First-principles data

Q: What does DFT (r2SCAN) give for one sulfur atom per cell adsorbed on CsCl-type IrAl(110) (simulation cell covering 101 Å² of surface)?
A: The mean Al-S bond length between added atoms and the substrate is 2.24 Å and the mean Ir-S bond length between added atoms and the substrate is 2.40 Å.